With DFT (r2SCAN), we obtain for pyrochlore samarium stannate a Sm 5d orbital occupancy per atom of 1.1, a centroid of the occupied Sm 5d PDOS (E_VBM = 0) of -2.35 eV, a Sn 5s orbital occupancy per atom of 0.7, a centroid of the occupied Sn 5s PDOS (E_VBM = 0) of -6.04 eV, a Sn 5p orbital occupancy per atom of 0.9 and a centroid of the occupied Sn 5p PDOS (E_VBM = 0) of -3.47 eV.
With r2SCAN+rVV10, we obtain for monoclinic C13H20O5 (space group No. 4) a C 2p orbital occupancy per atom of 2.7, a centroid of the occupied C 2p PDOS (E_VBM = 0) of -4.83 eV, a H 1s orbital occupancy per atom of 0.7, a centroid of the occupied H 1s PDOS (E_VBM = 0) of -4.76 eV, an O 2p orbital occupancy per atom of 4.5 and a centroid of the occupied O 2p PDOS (E_VBM = 0) of -3.54 eV.
Calculations on rhombohedral ScZr3Ru4 (space group No. 166) with DFT (r2SCAN) yield a Sc 3d orbital occupancy per atom of 1.8, a centroid of the occupied Sc 3d PDOS (EF = 0) of -2.18 eV, a Zr 4d orbital occupancy per atom of 2.9, a centroid of the occupied Zr 4d PDOS (EF = 0) of -2.62 eV, a Ru 4d orbital occupancy per atom of 7.4 and a centroid of the occupied Ru 4d PDOS (EF = 0) of -2.35 eV.
With DFT (r2SCAN), we obtain for cubic Mg4Ir7Ge6 (space group No. 229) an Ir 5d orbital occupancy per atom of 8.2, a centroid of the occupied Ir 5d PDOS (EF = 0) of -2.72 eV, a Ge 4s orbital occupancy per atom of 1.5, a centroid of the occupied Ge 4s PDOS (EF = 0) of -9.05 eV, a Ge 4p orbital occupancy per atom of 3.1 and a centroid of the occupied Ge 4p PDOS (EF = 0) of -3.71 eV.
Calculations on orthorhombic BaSrSn3 (space group No. 63) with DFT (r2SCAN) yield a Ba 5p orbital occupancy per atom of 6.0, a centroid of the occupied Ba 5p PDOS (EF = 0) of -14.11 eV, a Sn 5s orbital occupancy per atom of 1.6, a centroid of the occupied Sn 5s PDOS (EF = 0) of -7.17 eV, a Sn 5p orbital occupancy per atom of 3.2 and a centroid of the occupied Sn 5p PDOS (EF = 0) of -2.10 eV.
Calculations on Ca2SnSbO6 (space group P21/m) with DFT (r2SCAN) yield a Sb 5p orbital occupancy per atom of 1.2, a centroid of the occupied Sb 5p PDOS (EF = 0) of -7.30 eV, an O 2p orbital occupancy per atom of 5.1 and a centroid of the occupied O 2p PDOS (EF = 0) of -5.04 eV.
With DFT (r2SCAN), we obtain for orthorhombic CaRu2PN (space group No. 63) a Ru 4d orbital occupancy per atom of 7.1, a centroid of the occupied Ru 4d PDOS (EF = 0) of -3.22 eV, a P 3p orbital occupancy per atom of 3.6, a centroid of the occupied P 3p PDOS (EF = 0) of -5.18 eV, a N 2p orbital occupancy per atom of 4.1 and a centroid of the occupied N 2p PDOS (EF = 0) of -5.42 eV.
Calculations on tetragonal TiMnCu4In2 (space group No. 123) with DFT (r2SCAN) yield a Ti 3d orbital occupancy per atom of 3.0, a centroid of the occupied Ti 3d PDOS (EF = 0) of -1.82 eV, a Mn 3d orbital occupancy per atom of 5.6, a centroid of the occupied Mn 3d PDOS (EF = 0) of -3.32 eV, a Cu 3d orbital occupancy per atom of 9.7 and a centroid of the occupied Cu 3d PDOS (EF = 0) of -3.53 eV.
With r2SCAN+rVV10, we obtain for orthorhombic chlorine dioxide (space group No. 61) a Cl 3p orbital occupancy per atom of 2.9, a centroid of the occupied Cl 3p PDOS (E_VBM = 0) of -7.02 eV, an O 2p orbital occupancy per atom of 4.4 and a centroid of the occupied O 2p PDOS (E_VBM = 0) of -4.30 eV.
Calculations on monoclinic MnPt3Al (space group No. 15) with DFT (r2SCAN) yield a Mn 3d orbital occupancy per atom of 5.5, a centroid of the occupied Mn 3d PDOS (EF = 0) of -3.18 eV, a Pt 5d orbital occupancy per atom of 9.1, a centroid of the occupied Pt 5d PDOS (EF = 0) of -3.58 eV, an Al 3p orbital occupancy per atom of 2.3 and a centroid of the occupied Al 3p PDOS (EF = 0) of -4.60 eV.
Calculations on monoclinic NbVWMo2 (space group No. 11) with DFT (r2SCAN) yield a Mo 4d orbital occupancy per atom of 5.2 and a centroid of the occupied Mo 4d PDOS (EF = 0) of -2.43 eV.
Calculations on triclinic Gd6RuCl10 (space group No. 2) with r2SCAN+rVV10 yield a Cl 3p orbital occupancy per atom of 5.4 and a centroid of the occupied Cl 3p PDOS (E_VBM = 0) of -6.03 eV.
Calculations on orthorhombic BaAu3Al (space group No. 71) with DFT (r2SCAN) yield a Ba 5p orbital occupancy per atom of 6.0, a centroid of the occupied Ba 5p PDOS (EF = 0) of -14.06 eV, an Au 5d orbital occupancy per atom of 9.7, a centroid of the occupied Au 5d PDOS (EF = 0) of -4.72 eV, an Al 3p orbital occupancy per atom of 2.6 and a centroid of the occupied Al 3p PDOS (EF = 0) of -3.16 eV.
Calculations on tetragonal Sc4Pt5In (space group No. 123) with DFT (r2SCAN) yield an In 5p orbital occupancy per atom of 2.2 and a centroid of the occupied In 5p PDOS (EF = 0) of -4.37 eV.
Calculations on orthorhombic Nb5O12F (space group No. 51) with DFT (r2SCAN) yield a Nb 4d orbital occupancy per atom of 2.4, a centroid of the occupied Nb 4d PDOS (E_VBM = 0) of -4.18 eV, an O 2p orbital occupancy per atom of 4.8, a centroid of the occupied O 2p PDOS (E_VBM = 0) of -2.78 eV, a F 2p orbital occupancy per atom of 5.6 and a centroid of the occupied F 2p PDOS (E_VBM = 0) of -3.29 eV.
Calculations on cubic ordered Mg2In1.5Ga1.5 (space group No. 220) with DFT (r2SCAN) yield a Ga 4p orbital occupancy per atom of 2.7 and a centroid of the occupied Ga 4p PDOS (EF = 0) of -3.21 eV.